Calculated properties

Q: What does r2SCAN give for trigonal aluminum niobium oxide (Al$_2$Nb$_7$O$_{11}$) (space group No. 164)?
A: The occupied O p-band center is -6.40 eV.